Relaxed structures from a DFT study of a free-standing (-111) film of 6 cation layers cut from monoclinic (P21/c) ZrO2; bare, doped with 2 Ga for Zr and 1 O vacancy per 44 Å² cell

They can include metastable forms, forms that only their symmetry keeps from distorting, and reference structures, such as a clean host or a free molecule. Many lattices were held, and may come from another functional. Learned potentials proposed many of the starting structures, and made any amorphous part.

A film (2 Ga, 47 O and 22 Zr atoms), relaxed in r2SCAN+rVV10:
71
Lattice="6.7597 0 0 3.2553 6.5656 0 0 0 32" pbc="T T F"
O 8.535 4.457 6.998
O 5.55 3.588 7.436
O 0.276 0.231 7.532
O 3.379 2.414 7.89
Zr 3.545 4.543 7.88
O 4.015 0.036 8.167
Zr 5.392 1.632 8.151
Zr 2.061 0.923 8.43
Zr 7.164 4.535 8.425
O 7.358 2.372 8.946
O 5.157 5.496 9.142
O 2.359 4.641 9.493
O 5.137 1.932 10.122
O 2.349 1.198 10.51
O 6.91 4.327 10.73
Zr 7.118 2.132 11.059
O 0.16 0.078 11.194
Zr 5.387 5.702 11.29
Zr 8.865 5.076 11.485
O 4.071 4.159 11.62
Zr 3.851 2.13 11.756
O 7.354 6.493 12.067
O 1.879 3.035 12.266
O 5.801 2.26 12.632
O 5.167 6.143 13.32
O 9.105 5.331 13.698
O 3.624 1.905 13.899
Zr 7.115 6.253 14.221
O 6.914 4.215 14.363
Zr 2.116 3.319 14.488
Zr 5.606 2.647 14.649
O 7.563 1.752 14.76
Zr 3.861 6.279 14.901
O 4.104 4.064 15.238
O 5.374 0.632 15.43
O 5.815 6.403 15.812
O 1.912 3.706 16.487
O 5.858 2.909 16.869
O 3.625 6.055 17.061
Zr 3.875 3.842 17.388
O 3.665 1.804 17.554
Zr 5.619 0.897 17.657
Zr 2.356 0.229 17.82
O 7.566 5.896 17.915
Zr 7.366 3.863 18.075
O 0.842 1.636 18.424
O 5.383 4.781 18.594
O 2.563 4.018 18.96
O 5.413 1.241 19.685
O 2.614 0.477 20.051
O 7.134 3.629 20.217
Zr 7.323 1.384 20.554
Zr 5.67 5.032 20.83
O 3.716 5.937 20.787
O 4.305 3.455 21.033
Zr 2.382 4.36 20.98
Zr 4.09 1.443 21.294
O 7.674 5.779 21.591
O 2.027 2.312 21.758
O 6.02 1.619 22.237
O 5.675 5.231 22.883
O 2.692 4.679 23.111
O 3.714 1.35 23.388
Ga 1.951 1.874 23.665
Zr 7.617 5.257 23.748
Ga 4.225 5.158 24.048
O 7.495 3.169 24.244
O 0.883 0.489 24.332
Zr 5.666 1.843 24.255
O 4.777 3.554 24.838
O 8.35 6.533 25.002

A film (2 Ga, 47 O and 22 Zr atoms), relaxed in r2SCAN+rVV10:
71
Lattice="6.7597 0 0 3.2553 6.5656 0 0 0 32.1" pbc="T T F"
O 8.552 4.525 6.985
O 5.56 3.673 7.423
O 0.287 0.328 7.524
Zr 3.556 4.643 7.875
O 3.392 2.53 7.965
O 4.005 0.131 8.08
Zr 5.4 1.723 8.147
Zr 2.072 1.012 8.424
Zr 7.174 4.634 8.407
O 7.369 2.465 8.948
O 5.171 5.589 9.133
O 9.107 4.81 9.472
O 5.158 1.958 10.125
O 2.361 1.266 10.509
O 6.921 4.411 10.72
Zr 7.127 2.21 11.057
O 0.182 0.165 11.261
Zr 5.399 5.777 11.289
O 4.066 4.226 11.54
Zr 8.876 5.15 11.48
Zr 3.862 2.208 11.753
O 4.116 0 12.083
O 1.89 3.114 12.26
O 5.8 2.411 12.618
O 5.197 6.103 13.332
O 9.121 5.365 13.708
O 3.64 1.966 13.886
Zr 7.132 6.303 14.224
Zr 2.133 3.363 14.506
O 6.947 4.281 14.489
Zr 5.624 2.694 14.649
O 7.559 1.788 14.655
Zr 3.878 6.33 14.899
O 4.125 4.101 15.276
O 5.39 0.689 15.423
O 2.558 0.018 15.79
O 1.964 3.57 16.528
O 5.873 2.895 16.892
O 3.654 6.072 17.037
Zr 3.896 3.842 17.421
Zr 5.655 0.887 17.666
O 7.559 5.881 17.731
Zr 2.382 0.222 17.815
O 3.722 1.828 17.799
Zr 7.382 3.881 18.084
O 0.882 1.633 18.458
O 5.404 4.806 18.596
O 2.563 4.225 18.958
O 5.526 0.891 19.711
O 2.593 0.338 20.088
O 7.151 3.589 20.185
Zr 7.396 1.361 20.583
O 4.336 3.416 20.803
Zr 2.381 4.289 20.997
Zr 5.696 4.962 20.952
Zr 4.133 1.406 21.186
O 3.768 5.969 21.353
O 2.125 2.324 21.683
O 7.661 5.622 21.684
O 6.063 1.826 22.096
O 2.89 4.258 23.108
O 5.59 5.177 23.067
O 3.858 1.202 23.15
Ga 3.846 5.826 23.509
Ga 7.45 5.236 23.62
Zr 2.486 2.46 24.023
Zr 5.737 1.842 24.115
O 1.039 0.929 24.232
O 7.334 3.463 24.275
O 8.814 6.315 24.356
O 4.173 2.665 25.115

A film (2 Ga, 47 O and 22 Zr atoms), relaxed in r2SCAN+rVV10:
71
Lattice="6.7597 0 0 3.2553 6.5656 0 0 0 31.6" pbc="T T F"
O 8.523 4.382 6.99
O 5.536 3.514 7.426
O 0.262 0.156 7.53
O 3.366 2.341 7.891
Zr 3.532 4.469 7.875
Zr 5.378 1.558 8.146
O 7.256 6.528 8.157
Zr 2.048 0.849 8.424
Zr 7.15 4.46 8.417
O 7.343 2.298 8.938
O 5.145 5.422 9.136
O 2.345 4.564 9.487
O 5.123 1.864 10.116
O 2.334 1.126 10.503
O 6.895 4.253 10.724
Zr 7.104 2.059 11.052
O 0.145 0.003 11.177
Zr 5.372 5.629 11.284
Zr 8.849 5.005 11.478
O 4.059 4.087 11.624
Zr 3.836 2.057 11.749
O 7.339 6.422 12.056
O 1.865 2.963 12.258
O 5.788 2.174 12.626
O 5.149 6.094 13.309
O 9.09 5.269 13.688
O 3.608 1.837 13.893
Zr 7.101 6.187 14.212
O 6.895 4.145 14.325
Zr 2.099 3.254 14.477
Zr 5.59 2.582 14.637
O 7.552 1.69 14.773
Zr 3.844 6.215 14.89
O 4.087 4.002 15.219
O 5.36 0.569 15.421
O 5.804 6.306 15.804
O 1.886 3.687 16.467
O 5.84 2.865 16.855
O 3.608 6.004 17.055
Zr 3.858 3.788 17.366
O 3.648 1.743 17.498
Zr 5.605 0.848 17.649
Zr 2.338 0.178 17.806
O 7.559 5.848 17.939
Zr 7.336 3.815 18.06
O 0.832 1.601 18.4
O 5.349 4.729 18.597
O 2.547 3.898 18.934
O 5.403 1.26 19.668
O 2.6 0.427 20.001
O 7.118 3.618 20.216
Zr 7.394 1.384 20.541
O 3.611 5.928 20.733
Zr 5.586 5.04 20.847
Zr 2.32 4.305 20.923
O 4.295 3.474 21.088
Zr 4.116 1.421 21.256
O 7.583 5.765 21.57
O 2.178 2.255 21.674
O 6.138 1.785 22.158
O 5.337 5.576 22.874
O 2.366 4.347 23.073
O 3.971 1.153 23.422
Zr 7.49 5.583 23.67
Ga 2.671 2.528 23.828
Ga 3.883 5.181 23.977
Zr 6.072 2.076 24.135
O 1.228 1.67 24.462
O 6.783 4.006 24.513
O 9.289 6.423 24.54
O 4.184 3.417 24.61

A film (2 Ga, 47 O and 22 Zr atoms), relaxed in r2SCAN+rVV10:
71
Lattice="6.7597 0 0 3.2553 6.5656 0 0 0 32" pbc="T T F"
O 8.578 4.487 7.018
O 5.582 3.647 7.46
O 0.312 0.311 7.552
Zr 3.577 4.625 7.912
O 4.014 0.113 8.065
O 3.418 2.522 8.053
Zr 5.422 1.7 8.183
Zr 7.195 4.618 8.436
Zr 2.094 0.988 8.459
O 7.393 2.444 8.989
O 5.197 5.57 9.166
O 9.115 4.845 9.496
O 5.191 1.888 10.165
O 2.383 1.228 10.55
O 6.945 4.384 10.75
Zr 7.15 2.179 11.094
Zr 5.423 5.743 11.334
O 0.215 0.141 11.35
O 4.077 4.189 11.52
Zr 8.899 5.12 11.513
Zr 3.888 2.178 11.784
O 7.396 6.53 12.134
O 1.914 3.087 12.292
O 5.816 2.434 12.646
O 5.235 5.985 13.384
O 9.143 5.304 13.754
O 3.668 1.922 13.908
Zr 7.158 6.25 14.273
Zr 2.16 3.304 14.535
O 7.573 1.729 14.604
O 6.987 4.236 14.632
Zr 5.65 2.634 14.687
Zr 3.897 6.289 14.939
O 4.149 4.04 15.34
O 5.415 0.649 15.463
O 2.576 0.042 15.815
O 2.012 3.362 16.572
O 5.903 2.782 16.946
O 3.67 6.035 17.05
Zr 3.911 3.758 17.462
O 7.583 5.837 17.717
Zr 2.401 0.186 17.845
Zr 5.7 0.815 17.792
O 3.791 1.768 17.974
Zr 7.399 3.832 18.053
O 0.911 1.516 18.576
O 5.403 4.771 18.569
O 2.542 4.287 18.914
O 5.655 0.89 19.949
O 2.726 0.211 20.079
O 7.139 3.592 20.08
Ga 0.754 1.087 20.506
O 4.227 3.286 20.615
Ga 4.04 1.409 20.792
Zr 5.66 4.76 20.84
Zr 2.271 4.171 20.93
O 3.829 5.852 21.363
O 1.947 2.198 21.473
O 7.471 5.381 21.819
O 4.167 1.493 22.649
O 5.408 4.194 22.983
O 7.155 1.219 23.128
O 2.577 4.161 23.095
Zr 3.819 5.813 23.519
Zr 2.317 2.116 23.672
Zr 7.312 5.205 23.823
Zr 5.51 2.26 23.976
O 5.657 6.504 24.233
O 8.838 6.363 24.53
O 7.326 3.314 24.599
O 3.836 2.489 24.982

A film (2 Ga, 47 O and 22 Zr atoms), relaxed in r2SCAN+rVV10:
71
Lattice="6.7597 0 0 3.2553 6.5656 0 0 0 32" pbc="T T F"
O 8.549 4.413 6.985
O 5.56 3.553 7.426
O 0.287 0.205 7.523
O 3.391 2.399 7.933
Zr 3.556 4.518 7.872
O 4.014 0.008 8.117
Zr 5.402 1.602 8.147
Zr 2.071 0.891 8.425
Zr 7.174 4.509 8.41
O 7.368 2.343 8.945
O 5.169 5.467 9.133
O 2.356 4.656 9.475
O 5.155 1.863 10.122
O 2.36 1.154 10.508
O 6.92 4.292 10.721
Zr 7.126 2.094 11.056
O 0.177 0.045 11.23
Zr 5.398 5.662 11.287
Zr 8.876 5.034 11.476
O 4.071 4.113 11.568
Zr 3.863 2.092 11.752
O 7.37 6.451 12.073
O 1.889 2.997 12.261
O 5.805 2.268 12.626
O 5.19 6.031 13.324
O 9.118 5.261 13.698
O 3.636 1.854 13.887
Zr 7.131 6.196 14.218
Zr 2.133 3.256 14.489
O 6.941 4.168 14.451
O 7.565 1.686 14.695
Zr 5.619 2.584 14.656
Zr 3.868 6.223 14.895
O 4.122 3.999 15.258
O 5.384 0.576 15.419
O 5.819 6.431 15.799
O 1.958 3.516 16.512
O 5.879 2.808 16.899
O 3.638 5.985 17.026
Zr 3.873 3.758 17.412
Zr 5.659 0.791 17.694
O 3.72 1.727 17.674
Zr 2.374 0.172 17.8
O 7.553 5.792 17.86
Zr 7.387 3.762 18.07
O 0.9 1.511 18.495
O 5.357 4.745 18.594
O 2.571 4.024 18.983
O 5.523 0.947 19.706
O 6.989 3.436 20.086
O 2.666 0.415 20.175
Zr 7.411 1.399 20.685
Zr 5.764 4.975 20.731
Ga 2.373 4.497 20.798
O 3.796 5.715 20.877
Ga 4.266 0.95 21.121
O 7.711 5.564 21.44
O 2.384 2.716 21.45
O 5.705 2.074 21.849
O 5.581 4.822 22.728
O 3.787 0.918 23.018
O 1.019 0.96 23.001
O 2.538 4.593 23.217
Zr 2.443 2.556 23.514
Zr 7.374 5.483 23.769
Zr 5.747 2.02 23.862
Zr 4.151 5.705 23.954
O 7.356 3.287 24.287
O 4.173 3.071 24.527
O 5.799 0.132 24.641
O 5.822 5.899 25.015

A film (2 Ga, 47 O and 22 Zr atoms), relaxed in r2SCAN+rVV10:
71
Lattice="6.7597 0 0 3.2553 6.5656 0 0 0 31.9" pbc="T T F"
O 8.586 4.604 6.979
O 5.589 3.765 7.422
O 0.319 0.429 7.513
Zr 3.585 4.743 7.873
O 4.021 0.231 8.025
O 3.425 2.64 8.012
Zr 5.429 1.817 8.145
Zr 2.101 1.106 8.419
Zr 7.203 4.736 8.397
O 7.4 2.562 8.951
O 5.204 5.688 9.127
O 9.123 4.966 9.457
O 5.198 2.003 10.127
O 2.391 1.345 10.51
O 6.954 4.503 10.709
Zr 7.157 2.296 11.056
O 0.223 0.258 11.318
Zr 5.431 5.86 11.289
O 4.085 4.307 11.477
Zr 8.907 5.235 11.476
Zr 3.893 2.296 11.749
O 4.147 0.081 12.099
O 1.922 3.204 12.253
O 5.821 2.557 12.605
O 5.244 6.097 13.346
O 9.149 5.418 13.716
O 3.677 2.04 13.874
Zr 7.164 6.366 14.234
Zr 2.164 3.42 14.514
O 7.576 1.844 14.555
Zr 5.66 2.759 14.647
O 6.992 4.355 14.588
Zr 3.916 6.401 14.89
O 4.156 4.16 15.296
O 5.428 0.758 15.414
O 2.578 0.195 15.778
O 2.014 3.472 16.548
O 5.904 2.874 16.91
O 3.705 6.155 17.018
Zr 3.925 3.84 17.424
O 7.567 5.926 17.586
Zr 5.702 0.903 17.666
Zr 2.41 0.272 17.816
O 3.779 1.853 18.042
Zr 7.441 3.961 18.11
O 5.437 4.838 18.502
O 0.889 1.672 18.619
O 2.601 4.336 18.867
O 5.562 0.7 19.718
O 2.612 0.196 20.134
O 7.32 4.146 20.217
O 4.322 3.472 20.593
Ga 5.615 4.861 20.603
Zr 0.661 1.139 20.677
Ga 2.479 4.318 20.757
Zr 4.128 1.521 20.898
O 3.643 5.806 21.283
O 2.192 2.423 21.397
O 5.971 1.996 21.877
O 5.835 5.018 22.481
O 8.955 4.501 22.816
O 3.864 0.939 22.93
O 1.003 0.938 23.293
Zr 2.298 2.53 23.478
Zr 4.075 5.466 23.547
Zr 5.759 1.849 23.833
Zr 7.211 5.402 23.924
O 4.126 3.231 24.186
O 7.285 3.267 24.4
O 8.956 6.497 24.552
O 5.566 5.7 24.921

A film (2 Ga, 47 O and 22 Zr atoms), relaxed in r2SCAN+rVV10:
71
Lattice="6.7597 0 0 3.2553 6.5656 0 0 0 32.1" pbc="T T F"
O 8.53 4.45 6.987
O 5.528 3.631 7.413
O 0.251 0.335 7.487
O 3.925 0.133 7.889
Zr 3.512 4.631 7.909
Zr 5.373 1.697 8.121
O 3.369 2.561 8.151
Zr 2.04 0.987 8.379
Zr 7.142 4.645 8.384
O 7.342 2.45 8.963
O 5.144 5.578 9.084
O 9.022 5.003 9.454
O 5.155 1.773 10.115
O 2.328 1.141 10.472
O 6.895 4.418 10.696
Zr 7.093 2.131 11.041
O 3.993 4.193 11.323
Zr 5.381 5.715 11.272
Zr 8.808 5.101 11.536
O 0.182 0.142 11.576
Zr 3.811 2.204 11.659
O 1.861 3.027 12.106
O 4.151 0.039 12.184
O 5.731 2.596 12.544
O 5.335 5.79 13.322
O 3.548 2.003 13.841
O 9.037 4.924 13.751
Ga 3.688 0.055 14.106
Ga 2.117 3.132 14.392
O 7.513 1.807 14.46
Zr 5.559 2.515 14.549
Zr 3.831 6.113 14.698
O 5.331 0.548 15.103
O 4.399 4.101 15.188
O 5.838 6.477 15.614
O 1.992 3.569 16.243
O 5.962 2.768 16.699
O 3.648 6.013 16.816
Zr 3.939 3.755 17.202
O 3.759 1.733 17.417
Zr 5.681 0.802 17.505
Zr 2.418 0.161 17.593
O 7.616 5.81 17.678
Zr 7.465 3.772 17.852
O 0.928 1.546 18.244
O 5.446 4.711 18.375
O 2.608 3.975 18.758
O 5.516 1.119 19.5
O 2.673 0.406 19.86
O 7.205 3.522 20.019
Zr 0.706 1.316 20.362
O 3.744 5.858 20.544
Zr 5.702 4.933 20.613
O 4.372 3.356 20.839
Zr 2.413 4.312 20.81
Zr 4.186 1.312 21.063
O 7.656 5.677 21.389
O 2.198 2.258 21.603
O 6.16 1.562 21.988
O 5.465 5.28 22.623
O 2.643 4.498 22.967
O 3.947 1.058 23.165
Zr 2.486 2.515 23.687
Zr 7.401 5.454 23.693
Zr 5.92 1.799 23.963
O 7.314 3.392 24.028
O 1.167 0.995 24.147
Zr 4.26 5.446 24.223
O 4.27 3.198 24.583
O 9.014 6.412 24.679
O 6.022 5.562 25.113

A film (2 Ga, 47 O and 22 Zr atoms), relaxed in r2SCAN+rVV10:
71
Lattice="6.7597 0 0 3.2553 6.5656 0 0 0 32.2" pbc="T T F"
O 8.52 4.485 7.009
O 5.524 3.647 7.454
O 0.25 0.325 7.556
Zr 3.518 4.634 7.904
O 3.95 0.123 8.054
O 3.36 2.538 8.082
Zr 5.365 1.705 8.192
Zr 7.137 4.626 8.426
Zr 2.033 1.002 8.467
O 7.33 2.453 9.004
O 5.136 5.576 9.157
O 9.049 4.88 9.478
O 5.133 1.872 10.18
O 2.325 1.219 10.555
O 6.888 4.393 10.744
Zr 7.078 2.178 11.118
Zr 5.364 5.743 11.315
O 0.153 0.144 11.382
O 4.011 4.187 11.468
Zr 8.84 5.112 11.497
Zr 3.84 2.188 11.797
O 7.337 6.527 12.152
O 1.857 3.08 12.279
O 5.751 2.479 12.673
O 5.17 5.942 13.372
O 9.089 5.236 13.72
O 3.613 1.956 13.929
Zr 7.096 6.209 14.26
Zr 2.108 3.289 14.537
O 7.499 1.745 14.575
Zr 5.557 2.625 14.774
O 6.932 4.238 14.805
Zr 3.82 6.306 14.877
O 5.356 0.576 15.328
O 4.152 4.128 15.427
O 2.496 0.131 15.784
O 2.072 3.347 16.562
O 5.784 2.46 16.993
O 3.553 6.111 17.071
Ga 3.686 4.17 17.356
Ga 5.628 0.669 17.625
O 7.519 5.915 17.704
Zr 2.309 0.057 17.773
Zr 7.337 3.663 17.95
O 5.338 4.657 18.342
O 1.153 1.645 18.417
O 2.577 4.027 18.858
O 5.522 1.089 19.489
O 2.703 0.323 19.931
O 7.155 3.536 20.058
Zr 0.697 1.295 20.417
Zr 5.682 4.898 20.739
O 3.76 5.851 20.654
O 4.357 3.334 20.902
Zr 2.406 4.301 20.862
Zr 4.215 1.283 21.083
O 7.658 5.641 21.487
O 2.192 2.242 21.632
O 6.143 1.58 22.022
O 5.477 5.198 22.721
O 2.65 4.472 23.054
O 3.951 1.029 23.203
Zr 2.495 2.482 23.727
Zr 7.412 5.423 23.773
Zr 5.914 1.777 24.012
O 1.163 0.951 24.139
O 7.324 3.359 24.114
Zr 4.256 5.417 24.31
O 4.277 3.154 24.649
O 9.014 6.401 24.757
O 6.02 5.551 25.191

A film (2 Ga, 47 O and 22 Zr atoms), relaxed in r2SCAN+rVV10:
71
Lattice="6.7597 0 0 3.2553 6.5656 0 0 0 32.2" pbc="T T F"
O 8.566 4.49 7.009
O 5.571 3.643 7.454
O 0.298 0.305 7.552
Zr 3.567 4.62 7.902
O 3.404 2.514 8.027
O 4.009 0.107 8.087
Zr 5.41 1.697 8.187
Zr 7.186 4.61 8.429
Zr 2.081 0.988 8.452
O 7.382 2.44 8.983
O 5.184 5.565 9.155
O 9.11 4.817 9.492
O 5.177 1.905 10.165
O 2.369 1.232 10.543
O 6.935 4.375 10.746
Zr 7.14 2.176 11.093
O 0.199 0.132 11.333
Zr 5.411 5.739 11.307
O 4.071 4.182 11.519
Zr 8.891 5.101 11.508
Zr 3.862 2.179 11.793
O 7.392 6.53 12.106
O 1.896 3.08 12.31
O 5.812 2.405 12.656
O 5.225 5.985 13.348
O 9.136 5.293 13.748
O 3.634 1.934 13.908
Zr 7.146 6.249 14.222
Zr 2.15 3.315 14.629
O 7.002 4.23 14.604
O 7.589 1.747 14.721
Zr 5.639 2.663 14.676
Zr 3.872 6.275 14.905
O 4.139 4.024 15.343
O 5.364 0.672 15.411
O 5.829 6.496 15.767
O 2.079 3.622 16.76
O 5.944 2.864 16.92
O 3.6 6.097 16.94
Ga 3.995 3.632 17.268
Zr 5.597 0.807 17.624
Zr 2.304 0.143 17.738
O 3.695 1.766 17.665
Ga 7.31 3.825 17.826
O 7.472 5.73 17.915
O 0.796 1.462 18.432
O 5.022 4.7 18.523
O 5.38 1.035 19.68
O 7.32 3.625 19.831
O 2.494 0.323 20.022
Zr 7.304 1.295 20.435
Zr 5.525 4.854 20.586
O 4.073 3.319 20.696
O 3.552 5.825 20.716
Zr 2.225 4.331 21.027
Zr 4.004 1.295 21.136
O 7.432 5.62 21.543
O 1.991 2.256 21.717
O 5.938 1.761 22.061
O 5.258 5.054 22.693
O 2.414 4.429 23.06
O 3.752 1.012 23.242
Zr 2.267 2.434 23.799
Zr 7.172 5.391 23.785
Zr 5.711 1.768 24.041
O 0.941 0.904 24.093
O 7.146 3.337 24.261
Zr 4.059 5.373 24.278
O 4.044 3.146 24.687
O 8.809 6.362 24.729
O 5.79 5.571 25.191

A film (2 Ga, 47 O and 22 Zr atoms), relaxed in r2SCAN+rVV10:
71
Lattice="6.7597 0 0 3.2553 6.5656 0 0 0 32.1" pbc="T T F"
O 8.499 4.477 6.991
O 5.509 3.619 7.422
O 0.237 0.265 7.521
O 3.341 2.461 7.928
Zr 3.503 4.581 7.878
O 3.961 0.071 8.102
Zr 5.351 1.665 8.133
Zr 2.022 0.948 8.42
Zr 7.121 4.575 8.415
O 7.32 2.406 8.935
O 5.12 5.53 9.138
O 9.064 4.721 9.483
O 5.106 1.922 10.108
O 2.311 1.217 10.503
O 6.867 4.358 10.723
Zr 7.081 2.159 11.039
O 0.13 0.109 11.228
Zr 5.345 5.728 11.307
Zr 8.823 5.109 11.484
O 4.023 4.177 11.579
Zr 3.818 2.15 11.734
O 7.313 6.514 12.082
O 1.839 3.061 12.246
O 5.76 2.321 12.604
O 5.133 6.103 13.349
O 9.075 5.323 13.706
O 3.59 1.931 13.871
Zr 7.046 6.253 14.247
Zr 2.094 3.32 14.44
O 6.894 4.219 14.433
Zr 5.576 2.634 14.622
O 7.521 1.755 14.689
Zr 3.802 6.304 14.953
O 4.12 4.071 15.275
O 5.31 0.637 15.402
O 5.763 6.444 15.863
O 1.962 3.652 16.454
O 5.851 2.787 16.86
O 3.41 6.08 17.043
Zr 3.923 3.87 17.362
Ga 5.613 0.935 17.481
O 3.778 1.65 17.589
Ga 2.384 0.365 17.692
Zr 7.406 3.608 17.972
O 1.073 1.625 18.285
O 5.724 4.986 18.261
O 2.5 4.245 18.792
O 5.599 0.926 19.412
O 2.681 0.378 19.9
O 7.184 3.468 20.063
Zr 0.727 1.245 20.349
O 4.388 3.33 20.519
Zr 5.739 4.945 20.631
Zr 2.431 4.295 20.841
O 3.811 5.833 20.756
Zr 4.247 1.306 20.955
O 7.687 5.647 21.393
O 2.266 2.27 21.572
O 6.152 1.634 21.921
O 5.545 5.03 22.656
O 2.677 4.436 22.99
O 3.988 0.999 23.099
Zr 2.53 2.439 23.661
Zr 7.441 5.385 23.703
O 1.189 0.884 23.937
Zr 5.945 1.748 23.916
O 7.383 3.316 24.118
Zr 4.296 5.38 24.211
O 4.31 3.114 24.577
O 9.05 6.38 24.671
O 6.048 5.564 25.109
